First-principles data

We ran r²SCAN+rVV10 on a (3 0 1)-oriented surface of Sb2Se2S [Pnma] and found that its surface energy σ is 0.25 J m⁻².

We ran r²SCAN+rVV10 on a (1 1 0)-oriented surface of BST50 [P4/mmm] and found that its surface energy σ is 1.49 J m⁻².

When a (0 2 1)-oriented surface of CrB-type HfAl [Cmcm] is calculated with DFT (PBEsol), the surface energy σ is 2.00 J m⁻².

We ran r2SCAN meta-GGA on the (121) surface of NdMnO3 [Pnma] and found that its surface energy σ is 1.22 J m⁻².